Relaxed structures from a DFT study of interstitial H near the interface of pseudomorphic In0.5Ga0.5As on InP(001)

They can include metastable forms and reference structures, such as a clean host or a free molecule. Learned potentials proposed many of the starting structures, and made any amorphous part.

A periodic cell (As56Ga24HIn72P40, charge -1), relaxed in r2SCAN:
193
Lattice="11.8138 0 0 0 11.8138 0 0 0 35.5036" pbc="T T T"
As 4.378 1.562 0.767
As 10.285 1.563 0.768
As 1.537 4.329 0.768
As 7.444 4.33 0.768
As 4.379 7.47 0.768
As 10.285 7.47 0.768
As 1.537 10.237 0.768
As 7.443 10.236 0.768
Ga 2.959 2.947 2.243
Ga 8.866 2.948 2.243
In 0.006 5.901 2.208
In 5.913 5.901 2.209
Ga 2.96 8.855 2.243
Ga 8.866 8.854 2.243
In 0.006 11.808 2.209
In 5.913 11.808 2.208
As 1.61 1.454 3.688
As 7.516 1.454 3.688
As 4.312 4.44 3.688
As 10.219 4.441 3.688
As 1.61 7.361 3.688
As 7.517 7.361 3.688
As 4.312 10.348 3.688
As 10.219 10.347 3.689
In 0.009 2.949 5.144
In 5.916 2.949 5.144
In 0.01 8.854 5.144
In 5.917 8.857 5.143
Ga 2.962 5.902 5.169
Ga 8.869 5.902 5.169
Ga 2.962 11.81 5.169
Ga 8.869 11.809 5.169
As 4.329 1.471 6.619
As 10.235 1.472 6.618
As 1.598 4.426 6.619
As 7.506 4.426 6.619
As 4.329 7.378 6.617
As 10.236 7.377 6.619
As 1.599 10.334 6.617
As 7.505 10.332 6.62
Ga 2.965 2.95 8.08
Ga 8.873 2.95 8.081
In 0.009 5.899 8.104
In 5.919 5.904 8.1
Ga 2.968 8.859 8.078
Ga 8.875 8.858 8.081
In 0.009 11.808 8.101
In 5.918 11.809 8.103
As 1.609 1.48 9.547
As 7.518 1.482 9.549
As 4.322 4.419 9.549
As 1.606 7.395 9.542
As 7.521 7.387 9.547
As 10.231 4.41 9.556
As 4.325 10.32 9.553
As 10.229 10.325 9.554
Ga 8.874 0 11.019
In 0.013 2.936 11.041
In 5.923 2.951 11.03
Ga 2.964 5.914 11.002
Ga 8.878 5.906 11.015
In 0.017 8.858 11.038
In 5.936 8.86 11.035
Ga 2.963 11.808 11.011
As 10.247 1.439 12.498
As 4.333 1.453 12.471
As 7.512 4.444 12.48
As 1.596 4.457 12.465
As 4.336 7.369 12.469
As 10.234 7.373 12.483
As 1.593 10.364 12.487
As 7.521 10.352 12.491
Ga 8.878 2.947 13.921
Ga 2.965 2.961 13.891
Ga 2.974 8.87 13.907
In 0.005 5.909 13.982
In 5.913 5.902 13.979
Ga 8.914 8.893 13.956
In 5.921 11.81 13.985
In 11.789 11.76 14.041
As 1.597 1.541 15.368
As 7.542 1.489 15.408
As 4.33 4.366 15.396
As 10.215 4.401 15.416
As 1.651 7.394 15.37
As 7.514 7.425 15.383
As 4.307 10.319 15.418
As 10.31 10.189 15.524
Ga 2.975 0.089 16.811
Ga 2.99 5.896 16.826
Ga 8.828 5.904 16.832
Ga 8.909 11.766 16.815
In 5.94 2.939 16.908
In 0.011 2.956 16.924
In 5.936 8.874 16.907
In 0.228 8.681 17.159
As 4.393 1.399 18.337
As 10.252 1.389 18.324
As 1.551 4.541 18.325
As 7.445 4.522 18.336
As 4.434 7.255 18.291
As 10.181 7.265 18.346
As 7.444 10.466 18.335
As 1.555 10.626 18.305
H 1.391 7.651 18.497
In 2.711 8.676 19.659
In 8.843 2.943 19.896
In 2.948 2.96 19.882
In 0.005 5.949 19.913
In 8.825 8.871 19.894
In 11.8 0.061 19.953
In 5.92 5.906 19.951
In 5.845 11.759 19.966
P 4.323 10.201 21.295
P 1.479 1.518 21.416
P 7.35 1.471 21.383
P 4.433 4.41 21.4
P 10.343 4.401 21.38
P 7.368 7.411 21.416
P 10.351 10.313 21.384
P 1.444 7.367 21.477
In 8.861 5.892 22.84
In 2.973 11.762 22.8
In 8.851 11.801 22.839
In 5.899 2.937 22.885
In 11.801 2.961 22.894
In 2.953 5.891 22.887
In 5.846 8.883 22.851
In 11.8 8.859 22.913
P 4.41 1.443 24.332
P 10.322 1.458 24.345
P 7.383 4.427 24.344
P 7.368 10.33 24.331
P 1.474 4.42 24.373
P 4.428 7.374 24.362
P 10.312 7.366 24.359
P 1.481 10.349 24.351
In 2.949 2.924 25.82
In 8.853 2.943 25.817
In 5.907 5.898 25.822
In 11.806 5.904 25.827
In 2.944 8.854 25.819
In 8.835 8.852 25.815
In 5.902 11.806 25.809
In 11.808 11.808 25.82
P 1.468 1.462 27.311
P 7.375 1.466 27.299
P 4.427 4.414 27.296
P 10.331 4.42 27.303
P 1.47 7.378 27.306
P 7.375 7.373 27.311
P 4.429 10.33 27.3
P 10.327 10.326 27.294
In 5.903 2.944 28.773
In 11.809 2.946 28.776
In 2.951 5.895 28.77
In 8.858 5.898 28.778
In 5.899 8.853 28.776
In 11.805 8.855 28.772
In 2.951 11.801 28.778
In 8.856 11.805 28.772
P 4.423 1.476 30.256
P 10.327 1.475 30.255
P 1.481 4.414 30.255
P 7.386 4.412 30.256
P 4.42 7.38 30.255
P 10.329 7.383 30.257
P 1.478 10.318 30.256
P 7.387 10.32 30.255
In 0.001 5.9 31.71
In 5.906 5.899 31.709
In 5.907 11.806 31.71
In 11.813 11.807 31.709
In 2.953 2.946 31.75
In 8.859 2.945 31.75
In 2.951 8.85 31.75
In 8.859 8.853 31.75
P 1.471 1.445 33.21
P 7.378 1.445 33.211
P 4.437 4.446 33.211
P 10.344 4.445 33.209
P 1.471 7.351 33.213
P 7.378 7.352 33.21
P 4.436 10.351 33.209
P 10.344 10.353 33.21
In 0.002 2.947 34.663
In 5.909 2.947 34.663
In 2.956 5.9 34.717
In 8.863 5.9 34.715
In 0.002 8.854 34.664
In 5.909 8.854 34.663
In 2.956 11.807 34.715
In 8.863 11.807 34.717

A periodic cell (As56Ga24HIn72P40, charge +1), relaxed in r2SCAN:
193
Lattice="11.8138 0 0 0 11.8138 0 0 0 35.5036" pbc="T T T"
As 4.376 1.569 0.77
As 10.283 1.569 0.771
As 1.534 4.335 0.771
As 7.441 4.335 0.77
As 4.376 7.476 0.771
As 10.283 7.476 0.77
As 1.534 10.242 0.77
As 7.441 10.242 0.771
In 0.002 -0.001 2.208
In 5.908 0 2.208
Ga 2.955 2.953 2.243
Ga 8.861 2.953 2.244
In 0.001 5.906 2.208
In 5.908 5.906 2.208
Ga 2.955 8.86 2.244
Ga 8.862 8.86 2.243
As 1.603 1.46 3.685
As 7.51 1.46 3.686
As 4.304 4.449 3.686
As 10.211 4.448 3.686
As 1.603 7.367 3.686
As 7.51 7.366 3.685
As 4.305 10.356 3.686
As 10.211 10.355 3.686
In 0 2.954 5.133
In 5.907 2.954 5.134
In 0 8.861 5.134
In 5.907 8.861 5.133
Ga 2.953 0.002 5.161
Ga 8.86 0.001 5.162
Ga 2.953 5.908 5.162
Ga 8.86 5.908 5.161
As 4.317 1.481 6.612
As 10.224 1.48 6.611
As 1.587 4.431 6.611
As 7.494 4.431 6.611
As 4.317 7.388 6.611
As 10.223 7.387 6.611
As 1.587 10.339 6.611
As 7.494 10.338 6.611
In -0.001 0.003 8.082
In 5.905 0.002 8.08
Ga 2.952 2.957 8.065
Ga 8.859 2.957 8.064
In 5.905 5.91 8.081
In 11.811 5.908 8.081
Ga 2.953 8.865 8.063
Ga 8.858 8.863 8.065
As 1.594 1.489 9.539
As 7.501 1.488 9.536
As 4.307 4.428 9.539
As 10.213 4.427 9.539
As 1.594 7.395 9.534
As 7.5 7.395 9.539
As 4.307 10.335 9.539
As 10.215 10.334 9.538
Ga 2.951 0.008 10.99
Ga 8.857 0.005 10.987
In 5.904 2.958 11.004
In 11.81 2.958 11.007
Ga 2.948 5.914 10.987
Ga 8.855 5.91 10.99
In -0.001 8.863 11.002
In 5.903 8.865 11.006
As 4.315 1.472 12.467
As 10.219 1.467 12.465
As 7.488 4.45 12.467
As 1.583 4.455 12.464
As 4.311 7.376 12.465
As 10.223 7.373 12.462
As 1.585 10.357 12.462
As 7.492 10.359 12.464
In 11.808 0.002 13.948
Ga 2.95 2.969 13.892
Ga 8.853 2.958 13.894
Ga 2.95 8.871 13.894
Ga 8.859 8.867 13.886
In 5.904 0.009 13.954
In 5.892 5.909 13.953
In 11.804 5.911 13.957
As 1.599 1.515 15.377
As 7.503 1.516 15.397
As 4.292 4.41 15.404
As 10.203 4.399 15.394
As 1.597 7.423 15.389
As 7.505 7.418 15.376
As 4.303 10.315 15.394
As 10.204 10.312 15.39
Ga 2.96 0.029 16.802
Ga 8.856 0.005 16.814
Ga 2.938 5.924 16.825
Ga 8.834 5.903 16.803
In 11.81 2.945 16.875
In 5.9 2.962 16.889
In 5.917 8.866 16.872
In 11.81 8.866 16.876
As 4.352 1.399 18.323
As 10.259 1.386 18.313
As 1.514 4.532 18.309
As 7.427 4.545 18.322
As 4.367 7.311 18.308
As 10.233 7.306 18.286
As 1.519 10.481 18.283
As 7.439 10.451 18.312
In 3.008 8.989 19.808
In 0.01 0.039 19.913
In 5.907 0.023 19.913
In 2.945 2.98 19.88
In 8.838 2.955 19.862
In 5.881 5.916 19.931
In 11.692 5.858 19.868
In 8.821 8.851 19.861
H 2.432 6.447 20.445
P 1.601 7.282 21.242
P 10.344 10.315 21.343
P 1.47 1.516 21.387
P 7.383 1.496 21.383
P 4.441 4.403 21.414
P 10.314 4.385 21.4
P 7.363 7.408 21.386
P 4.458 10.342 21.398
In 2.967 0.032 22.833
In 8.826 5.892 22.834
In 8.855 0.006 22.85
In 5.919 2.941 22.896
In 11.81 2.949 22.894
In 5.912 8.864 22.893
In 3.004 5.857 22.972
In 11.612 9.056 23.102
P 10.338 1.457 24.347
P 7.401 10.339 24.347
P 4.433 1.465 24.355
P 1.469 4.41 24.38
P 7.392 4.428 24.356
P 10.319 7.325 24.363
P 4.453 7.389 24.38
P 1.531 10.353 24.359
In 8.866 2.943 25.836
In 5.917 11.808 25.836
In 0.003 0.009 25.853
In 2.968 2.937 25.853
In 0.018 5.89 25.873
In 5.923 5.892 25.854
In 2.97 8.842 25.872
In 8.848 8.857 25.855
P 1.486 1.467 27.318
P 7.388 1.471 27.306
P 4.437 4.424 27.314
P 10.337 4.418 27.313
P 1.479 7.38 27.324
P 7.391 7.372 27.319
P 4.443 10.338 27.313
P 10.347 10.329 27.304
In 0.004 2.946 28.799
In 5.914 2.946 28.795
In 2.962 5.897 28.805
In 8.869 5.897 28.807
In 0.001 8.859 28.805
In 5.913 8.857 28.8
In 2.963 11.805 28.806
In 8.864 11.809 28.793
P 4.431 1.482 30.264
P 10.335 1.477 30.261
P 1.486 4.415 30.263
P 7.392 4.415 30.264
P 4.431 7.388 30.264
P 10.336 7.387 30.267
P 1.487 10.324 30.267
P 7.397 10.325 30.261
In 0.006 5.902 31.728
In 5.912 5.902 31.727
In 0.004 11.81 31.728
In 5.913 11.81 31.726
In 2.959 2.949 31.769
In 8.865 2.947 31.768
In 2.959 8.855 31.77
In 8.864 8.857 31.77
P 7.382 1.449 33.216
P 1.474 1.45 33.216
P 10.346 4.45 33.215
P 4.439 4.451 33.216
P 1.475 7.356 33.217
P 7.381 7.357 33.216
P 4.44 10.358 33.215
P 10.346 10.358 33.216
In 0.003 2.951 34.672
In 5.91 2.95 34.672
In 2.957 5.904 34.728
In 8.864 5.904 34.726
In 0.003 8.857 34.672
In 5.91 8.858 34.672
In 2.957 11.811 34.726
In 8.864 11.811 34.727

A periodic cell (As56Ga24HIn72P40, charge +1), relaxed in r2SCAN:
193
Lattice="11.8138 0 0 0 11.8138 0 0 0 35.5036" pbc="T T T"
As 4.373 1.573 0.771
As 10.28 1.573 0.772
As 1.532 4.339 0.772
As 7.439 4.34 0.771
As 4.374 7.48 0.772
As 10.28 7.48 0.771
As 1.532 10.246 0.771
As 7.439 10.246 0.772
In -0.001 0.002 2.209
In 5.906 0.003 2.209
Ga 2.953 2.955 2.245
Ga 8.86 2.956 2.244
In -0.001 5.909 2.209
In 5.906 5.909 2.209
Ga 2.953 8.863 2.244
Ga 8.86 8.863 2.244
As 1.603 1.46 3.687
As 7.51 1.46 3.687
As 4.305 4.449 3.687
As 10.211 4.449 3.686
As 1.603 7.367 3.687
As 7.51 7.367 3.687
As 4.305 10.356 3.686
As 10.212 10.356 3.687
In 0 2.954 5.134
In 5.907 2.954 5.135
In 0.001 8.861 5.134
In 5.907 8.861 5.134
Ga 2.954 0 5.162
Ga 8.861 0.001 5.162
Ga 2.954 5.907 5.162
Ga 8.861 5.908 5.162
As 4.32 1.477 6.612
As 10.227 1.478 6.612
As 1.59 4.428 6.612
As 7.498 4.428 6.612
As 4.32 7.385 6.612
As 10.227 7.384 6.612
As 1.591 10.335 6.612
As 7.497 10.335 6.612
In 0.002 -0.001 8.081
Ga 2.954 2.951 8.064
Ga 8.862 2.953 8.066
In 0.002 5.906 8.082
In 5.91 5.907 8.081
Ga 2.955 8.858 8.066
Ga 8.862 8.859 8.065
In 5.908 11.812 8.082
As 1.599 1.48 9.54
As 7.506 1.482 9.538
As 4.313 4.421 9.535
As 10.22 4.421 9.54
As 1.6 7.388 9.54
As 7.507 7.389 9.54
As 4.313 10.327 9.54
As 10.22 10.328 9.537
In 0.003 2.951 11.007
In 5.908 2.953 11.003
Ga 2.959 5.902 10.988
Ga 8.866 5.906 10.991
In 0.002 8.858 11.005
In 5.91 8.857 11.008
Ga 2.955 11.808 10.991
Ga 8.863 11.811 10.987
As 4.321 1.459 12.463
As 10.228 1.456 12.464
As 1.596 4.44 12.465
As 7.497 4.443 12.463
As 4.324 7.361 12.466
As 10.232 7.366 12.468
As 1.591 10.345 12.468
As 7.502 10.349 12.465
In 5.912 0 13.949
Ga 2.956 2.945 13.894
Ga 8.861 2.95 13.887
Ga 2.956 8.847 13.892
Ga 8.867 8.859 13.895
In 0.014 5.907 13.954
In 5.916 5.905 13.958
In 0.002 11.807 13.955
As 1.603 1.501 15.395
As 7.515 1.505 15.391
As 4.309 4.393 15.39
As 10.215 4.397 15.377
As 1.614 7.406 15.405
As 7.518 7.417 15.395
As 4.307 10.301 15.378
As 10.216 10.301 15.398
Ga 2.969 5.892 16.826
Ga 8.886 5.913 16.804
Ga 2.946 11.788 16.803
Ga 8.864 11.812 16.815
In 5.91 2.95 16.877
In 11.803 2.95 16.873
In 0.006 8.854 16.89
In 5.91 8.871 16.876
As 4.387 1.336 18.285
As 10.28 1.366 18.314
As 1.54 4.506 18.308
As 7.486 4.51 18.287
As 4.392 7.284 18.31
As 10.292 7.272 18.323
As 1.554 10.418 18.323
As 7.461 10.431 18.314
In 2.898 2.828 19.809
In 8.898 2.966 19.862
In 0.024 5.9 19.931
In 6.029 5.959 19.869
In 2.961 8.837 19.88
In 8.882 8.862 19.862
In 0 11.794 19.914
In 5.896 11.777 19.914
H 3.476 5.369 20.443
P 4.306 4.534 21.243
P 7.377 1.502 21.345
P 1.448 1.474 21.399
P 10.357 4.409 21.387
P 1.465 7.413 21.414
P 7.407 7.432 21.401
P 4.436 10.3 21.387
P 10.338 10.32 21.383
In 8.894 5.924 22.835
In 2.94 11.784 22.834
In 11.808 2.952 22.894
In 5.91 8.868 22.895
In 11.801 8.876 22.897
In 8.865 11.81 22.851
In 2.902 5.96 22.972
In 6.109 2.759 23.104
P 10.32 1.477 24.348
P 7.383 10.359 24.348
P 4.376 1.463 24.36
P 1.454 4.427 24.38
P 7.402 4.491 24.364
P 4.438 7.405 24.381
P 10.329 7.388 24.357
P 1.474 10.351 24.356
In 11.804 0.008 25.837
In 8.855 8.873 25.837
In 2.936 2.974 25.872
In 8.873 2.959 25.856
In 5.889 5.926 25.874
In 11.798 5.924 25.855
In 2.939 8.879 25.854
In 5.903 11.806 25.854
P 1.464 1.478 27.314
P 7.374 1.487 27.305
P 4.428 4.436 27.325
P 10.331 4.444 27.32
P 1.47 7.392 27.314
P 7.383 7.398 27.314
P 4.42 10.349 27.319
P 10.333 10.345 27.306
In 2.944 0.011 28.807
In 8.856 0.006 28.794
In 5.906 2.957 28.806
In 11.808 2.959 28.801
In 2.945 5.918 28.806
In 8.852 5.919 28.808
In 5.903 8.87 28.8
In 11.806 8.87 28.797
P 4.42 1.492 30.267
P 10.324 1.49 30.262
P 1.477 4.428 30.265
P 7.385 4.429 30.267
P 4.421 7.4 30.264
P 10.329 7.401 30.265
P 1.476 10.334 30.265
P 7.386 10.338 30.262
In 5.904 0.005 31.728
In 11.808 0.006 31.727
In 5.902 5.914 31.729
In 11.809 5.914 31.729
In 2.949 2.961 31.771
In 8.857 2.959 31.77
In 2.949 8.867 31.77
In 8.857 8.868 31.769
P 1.467 1.458 33.216
P 7.375 1.458 33.217
P 4.433 4.46 33.218
P 10.341 4.459 33.217
P 1.468 7.364 33.217
P 7.375 7.366 33.216
P 4.434 10.365 33.217
P 10.34 10.366 33.217
In 2.951 0.005 34.726
In 8.857 0.005 34.728
In 5.904 2.958 34.673
In 11.812 2.958 34.673
In 2.951 5.912 34.728
In 8.858 5.912 34.726
In 5.905 8.865 34.673
In 11.811 8.865 34.672

A periodic cell (As56Ga24HIn72P40, charge +1), relaxed in HSE06:
193
Lattice="11.8138 0 0 0 11.8138 0 0 0 35.5036" pbc="T T T"
As 4.376 1.564 0.751
As 10.284 1.564 0.752
As 1.531 4.34 0.752
As 7.438 4.341 0.751
As 4.378 7.471 0.752
As 10.283 7.471 0.752
As 1.531 10.248 0.752
As 7.438 10.247 0.752
In 0 0 2.194
In 5.907 0 2.194
Ga 2.953 2.953 2.226
Ga 8.861 2.953 2.226
In 0 5.906 2.194
In 5.908 5.906 2.194
Ga 2.954 8.86 2.226
Ga 8.86 8.86 2.226
As 1.596 1.462 3.673
As 7.503 1.462 3.673
As 4.308 4.448 3.673
As 10.215 4.448 3.673
As 1.596 7.369 3.673
As 7.503 7.369 3.673
As 4.308 10.355 3.673
As 10.214 10.355 3.673
Ga 2.952 0.003 5.15
In 5.905 2.955 5.124
In 11.812 2.955 5.124
Ga 8.858 5.909 5.15
In 5.905 8.862 5.124
In 11.812 8.862 5.124
Ga 8.858 0.002 5.15
Ga 2.952 5.909 5.15
As 4.319 1.482 6.604
As 10.226 1.482 6.604
As 1.581 4.433 6.604
As 7.488 4.433 6.603
As 4.319 7.389 6.604
As 10.225 7.389 6.603
As 1.581 10.341 6.603
As 7.488 10.339 6.604
In 5.903 0.004 8.074
In 11.81 0.005 8.075
Ga 2.95 2.958 8.06
Ga 8.857 2.959 8.059
In 5.903 5.911 8.075
In 11.809 5.911 8.074
Ga 2.949 8.867 8.058
Ga 8.856 8.865 8.06
As 1.587 1.49 9.536
As 7.493 1.49 9.533
As 4.309 4.431 9.536
As 10.216 4.43 9.536
As 1.585 7.399 9.531
As 7.494 7.396 9.536
As 4.309 10.338 9.536
As 10.216 10.337 9.536
Ga 2.948 0.008 10.99
Ga 8.854 0.008 10.987
In 5.902 2.959 11.003
In 11.807 2.961 11.005
Ga 2.945 5.918 10.983
Ga 8.854 5.913 10.99
In 5.901 8.868 11.004
In 11.808 8.867 11.005
As 4.316 1.473 12.469
As 10.22 1.472 12.467
As 1.576 4.459 12.463
As 7.484 4.451 12.469
As 4.311 7.379 12.464
As 10.222 7.378 12.469
As 1.577 10.359 12.469
As 7.483 10.362 12.465
Ga 2.947 2.972 13.891
Ga 8.852 2.96 13.902
In 5.891 5.913 13.949
Ga 2.948 8.871 13.901
Ga 8.851 8.871 13.896
In 5.901 0.01 13.959
In 11.804 0.009 13.954
In 11.804 5.914 13.958
As 1.587 1.531 15.383
As 7.495 1.517 15.406
As 4.302 4.409 15.404
As 10.205 4.41 15.403
As 1.592 7.421 15.401
As 7.484 7.424 15.385
As 4.301 10.319 15.402
As 10.203 10.32 15.397
Ga 2.948 0.037 16.803
Ga 8.851 0.01 16.831
Ga 2.947 5.917 16.826
Ga 8.828 5.915 16.809
In 5.899 2.963 16.901
In 11.805 2.96 16.892
In 5.903 8.87 16.891
In 11.803 8.871 16.88
As 4.361 1.391 18.332
As 10.264 1.395 18.328
As 1.542 4.524 18.331
As 7.435 4.536 18.333
As 4.367 7.292 18.331
As 10.23 7.31 18.292
As 7.436 10.441 18.328
As 1.512 10.489 18.282
In 11.723 5.866 19.846
In 2.99 8.968 19.784
In 5.901 0.005 19.93
In 11.797 0.014 19.929
In 2.926 2.933 19.89
In 8.853 2.962 19.883
In 5.922 5.937 19.938
In 8.848 8.875 19.882
P 1.25 7.636 21.151
P 1.472 1.479 21.4
P 7.391 1.485 21.383
P 4.485 4.359 21.375
P 10.34 4.404 21.401
P 7.397 7.403 21.4
P 4.438 10.317 21.397
P 10.319 10.339 21.388
H 2.14 6.809 21.885
In 8.853 0.004 22.866
In 5.957 2.904 22.908
In 11.807 2.923 22.874
In 8.865 5.9 22.866
In 5.931 8.863 22.872
In 11.748 8.928 22.942
In 2.961 11.808 22.865
In 3.31 5.536 23.24
P 4.431 1.46 24.359
P 10.335 1.464 24.356
P 1.448 4.371 24.416
P 7.398 4.431 24.36
P 4.483 7.403 24.41
P 10.336 7.366 24.36
P 1.494 10.341 24.362
P 7.39 10.337 24.354
In 8.869 2.945 25.843
In 8.865 8.859 25.84
In 0 11.807 25.842
In 5.914 11.803 25.843
In 2.964 2.89 25.897
In 5.966 5.895 25.895
In 11.812 5.924 25.872
In 2.936 8.859 25.87
P 1.468 1.443 27.338
P 7.388 1.469 27.305
P 4.44 4.42 27.311
P 10.344 4.421 27.311
P 1.482 7.375 27.33
P 7.413 7.389 27.335
P 4.439 10.329 27.31
P 10.342 10.331 27.307
In 0.002 2.949 28.802
In 5.918 2.941 28.795
In 2.966 5.893 28.804
In 8.879 5.895 28.809
In 5.911 8.857 28.801
In 11.812 8.861 28.8
In 2.964 11.792 28.81
In 8.864 11.808 28.791
P 4.431 1.477 30.258
P 10.333 1.477 30.257
P 1.487 4.415 30.26
P 7.394 4.415 30.258
P 4.431 7.384 30.26
P 10.341 7.386 30.265
P 1.484 10.318 30.266
P 7.395 10.327 30.257
In 0.009 5.901 31.724
In 5.913 5.9 31.72
In 0.003 11.81 31.721
In 5.913 11.809 31.721
In 2.959 2.945 31.758
In 8.864 2.946 31.759
In 2.958 8.85 31.762
In 8.863 8.857 31.758
P 1.474 1.451 33.203
P 7.381 1.451 33.205
P 4.439 4.447 33.202
P 10.346 4.447 33.202
P 1.476 7.356 33.209
P 7.381 7.358 33.203
P 4.439 10.354 33.202
P 10.345 10.355 33.204
In 0.003 2.95 34.658
In 5.909 2.95 34.659
In 2.958 5.901 34.709
In 8.864 5.904 34.706
In 0.002 8.857 34.659
In 5.909 8.857 34.658
In 2.956 11.81 34.706
In 8.863 11.811 34.708

A periodic cell (As56Ga24HIn72P40, charge +1), relaxed in HSE06:
193
Lattice="11.8138 0 0 0 11.8138 0 0 0 35.5036" pbc="T T T"
As 4.378 1.567 0.75
As 10.286 1.567 0.751
As 1.533 4.343 0.75
As 7.44 4.344 0.751
As 4.379 7.474 0.751
As 10.285 7.474 0.75
As 1.534 10.251 0.751
As 7.44 10.25 0.75
In 0.001 0 2.191
In 5.908 0 2.19
Ga 2.954 2.954 2.223
Ga 8.861 2.954 2.223
In 0.001 5.907 2.19
In 5.908 5.907 2.191
Ga 2.955 8.861 2.223
Ga 8.861 8.861 2.223
As 1.598 1.46 3.671
As 7.505 1.46 3.672
As 4.309 4.447 3.672
As 10.216 4.447 3.672
As 1.598 7.367 3.671
As 7.505 7.367 3.671
As 4.31 10.354 3.672
As 10.216 10.354 3.672
Ga 2.952 0 5.147
Ga 8.859 -0.001 5.147
In 5.906 2.952 5.12
In 11.813 2.951 5.12
Ga 2.952 5.906 5.147
Ga 8.859 5.906 5.147
In -0.001 8.859 5.12
In 5.906 8.859 5.12
As 4.321 1.477 6.603
As 10.228 1.477 6.603
As 1.582 4.427 6.602
As 7.489 4.427 6.603
As 4.321 7.384 6.603
As 10.227 7.384 6.602
As 1.583 10.335 6.602
As 7.49 10.334 6.603
Ga 2.95 2.952 8.057
Ga 8.857 2.951 8.057
In 5.903 5.904 8.072
In 11.807 5.901 8.069
Ga 2.951 8.859 8.057
Ga 8.858 8.858 8.057
In 5.904 11.81 8.071
In 11.811 11.81 8.072
As 1.589 1.48 9.534
As 7.495 1.479 9.533
As 4.311 4.421 9.536
As 10.217 4.42 9.537
As 1.586 7.386 9.528
As 7.495 7.386 9.535
As 4.312 10.329 9.536
As 10.218 10.328 9.536
Ga 2.95 0 10.987
In 5.903 2.947 11.001
In 11.808 2.947 11.003
Ga 2.944 5.905 10.981
Ga 8.853 5.902 10.988
In 5.905 8.858 11.002
In 11.81 8.853 10.999
Ga 8.854 11.81 10.986
As 4.32 1.46 12.471
As 10.221 1.457 12.469
As 1.579 4.44 12.466
As 7.485 4.436 12.469
As 4.311 7.369 12.459
As 10.222 7.366 12.466
As 1.581 10.345 12.461
As 7.487 10.349 12.47
Ga 8.85 2.942 13.903
Ga 2.948 2.953 13.897
In 5.882 5.894 13.941
In 11.799 5.895 13.95
Ga 2.957 8.867 13.894
Ga 8.856 8.857 13.897
In 11.8 11.795 13.947
In 5.903 11.81 13.962
As 1.6 1.48 15.381
As 7.498 1.499 15.412
As 4.299 4.395 15.41
As 10.207 4.391 15.403
As 1.59 7.411 15.381
As 7.471 7.412 15.375
As 4.307 10.304 15.41
As 10.209 10.298 15.41
Ga 2.954 0 16.836
Ga 2.953 5.937 16.808
Ga 8.803 5.897 16.786
Ga 8.855 11.806 16.84
In 5.899 2.947 16.905
In 11.809 2.904 16.861
In 0.026 8.864 16.882
In 5.907 8.858 16.902
As 4.363 1.38 18.342
As 10.268 1.374 18.34
As 1.581 4.469 18.296
As 7.438 4.519 18.336
As 4.369 7.281 18.336
As 10.196 7.334 18.266
As 1.532 10.441 18.336
As 7.446 10.426 18.342
In 11.427 5.505 19.565
In 5.912 0.004 19.942
In 2.961 2.924 19.934
In 8.8 2.896 19.898
In 5.904 5.899 19.944
In 3.038 8.942 19.856
In 8.834 8.867 19.933
In 11.806 11.811 19.948
H 0.856 6.812 20.783
P 1.469 1.479 21.408
P 7.36 1.478 21.425
P 10.28 4.345 21.441
P 4.443 4.402 21.405
P 7.36 7.401 21.405
P 4.466 10.343 21.424
P 10.342 10.316 21.406
P 1.692 7.615 21.606
In 2.966 0.009 22.886
In 8.866 0.001 22.883
In 0.026 2.931 22.917
In 5.912 2.956 22.921
In 8.837 5.932 22.879
In 5.919 8.869 22.922
In 3.036 5.866 22.952
In 11.782 8.938 22.989
P 4.431 1.478 24.37
P 10.338 1.474 24.365
P 1.482 4.436 24.366
P 7.396 4.441 24.365
P 4.46 7.391 24.398
P 10.334 7.374 24.364
P 7.399 10.348 24.37
P 1.5 10.378 24.4
In 8.868 2.959 25.848
In 0.005 0.025 25.871
In 5.915 0.006 25.85
In 2.961 2.955 25.856
In 0.006 5.911 25.854
In 5.933 5.91 25.871
In 2.963 8.867 25.867
In 8.865 8.865 25.855
P 1.484 1.492 27.328
P 7.39 1.483 27.311
P 4.439 4.436 27.314
P 10.345 4.435 27.312
P 1.48 7.386 27.315
P 7.4 7.391 27.327
P 4.443 10.346 27.319
P 10.346 10.343 27.314
In 2.962 0.006 28.8
In 8.865 0.005 28.794
In 0.005 2.965 28.802
In 5.914 2.956 28.793
In 2.961 5.91 28.796
In 8.873 5.91 28.803
In 0.005 8.866 28.795
In 5.915 8.867 28.799
P 4.433 1.49 30.26
P 10.337 1.488 30.257
P 1.489 4.431 30.262
P 7.395 4.426 30.257
P 4.431 7.395 30.257
P 10.341 7.396 30.262
P 1.488 10.334 30.257
P 7.396 10.336 30.26
In 0.004 0.004 31.716
In 5.912 0.004 31.718
In 0.007 5.912 31.722
In 5.912 5.91 31.716
In 2.959 2.957 31.756
In 8.864 2.956 31.755
In 2.958 8.864 31.754
In 8.866 8.864 31.756
P 1.475 1.458 33.202
P 7.383 1.459 33.204
P 4.441 4.456 33.203
P 10.347 4.455 33.202
P 1.477 7.367 33.205
P 7.382 7.365 33.202
P 4.44 10.362 33.202
P 10.348 10.363 33.203
In 2.956 0.002 34.703
In 8.864 0.002 34.704
In 0.003 2.955 34.654
In 5.91 2.956 34.655
In 2.958 5.909 34.705
In 8.863 5.909 34.703
In 0.003 8.863 34.656
In 5.91 8.862 34.654
